Computed values

Co<sub>6</sub>ZnGeC<sub>2</sub> (No. 123), (001) biaxial strain, ε = +1.6% / DFT (r2SCAN) / calculated band gap: 0.00 eV